Calculated properties

According to LDA, TiN (titanium nitride) ([111] axis strained uniaxially by +1.6%) has an electronic density of states near the Fermi level (within about 0.2 eV) of 0.398 states/eV per atom, a ⟨v_F⟩ of 7.349 10⁵ m/s, a strain energy of 3.294 meV atom⁻¹ and a uniaxial stress (tension positive) of 7.215 GPa.